Simulation summary

When Fe2O3 (hematite, R-3c) is measured, the refractive index is 3.042 (at 589 nm). At the PBEsol+DMFT at 600 K with no U on the anions, paramagnetic, at long wavelengths level, Fe2O3 (C2/m) (double counting: following, bands: pbesol, kelvin: 600, wavelength: 633) shows a long-wavelength index of refraction from dynamical mean-field theory of 1.93.
At the r²SCAN+DMFT at 600 K with no U on the anions, paramagnetic, at long wavelengths level, CrPtCuO4 (P4122) (double counting: following, bands: r2scan, kelvin: 600, wavelength: 633) shows a long-wavelength index of refraction from dynamical mean-field theory of 3.00.
According to r²SCAN+DMFT at 600 K with no U on the anions, paramagnetic, at long wavelengths, Ni5MnTi2O12 (P1) (double counting: following, bands: r2scan, kelvin: 600, wavelength: 633) has a long-wavelength index of refraction from dynamical mean-field theory of 2.73.
According to r²SCAN+DMFT at 600 K with no U on the anions, paramagnetic, at long wavelengths, YTiO3 (P-1) (double counting: following, bands: r2scan, kelvin: 600, wavelength: 633) has a long-wavelength index of refraction from dynamical mean-field theory of 3.02.